DFT results

| Formula | System | Method | Remark | Result |
|---|---|---|---|---|
| amorphous SiO2 with 4.1 OH per nm² | band of the antisymmetric deformation of CH3 bonded to Si (6 modes per cell) at the reacting site after the step O-H* + SiMe3Cl → O-SiMe3* + HCl, 1.5 nm² cell | DFT (PBEsol) | not checked against measurements; one small patch, and a learned potential made the glass; the product may have lower forms | infrared intensity (per cell, field normal to the surface) 8.7 km/mol |
| β-Si3N4(0001) with surface densities of 6.0 nm⁻² for NH2 and 6.0 nm⁻² for NH | band of the bend of NH bonded to two Si (mixed with the Si-N stretch of NH2 bonded to Hf and Si; the 3rd highest in wavenumber of 4 such; one mode per cell) at the reacting site before the step N-HfCl3* + NH3 → N-HfCl2(NH2)* + HCl (earlier: HfCl4 binds at N-H and loses Cl as HCl), lateral cell size 1.5 nm² | r2SCAN+rVV10 | not checked against measurements; less sure, as it couples to atoms that were held | infrared intensity (per cell, field normal to the surface) 0.7 km/mol |
| bare Si(001)-2×1 | band of the Si-Si stretch of Si bonded to two Cl and two Si (mixed with the motion of the slab's own bonds; the lower in wavenumber of 2 such; one mode per cell) at the reacting site after the step SiCl2(g) → SiCl2* (at the two atoms of one dimer (bare Si and bare Si)), lateral cell size 2.4 nm² | DFT (PBEsol) | not checked against measurements; the product may have lower forms; less sure, as it couples to atoms that were held; rough, from few k-points | infrared intensity (per cell, summed over both in-plane directions) 7.0 km/mol |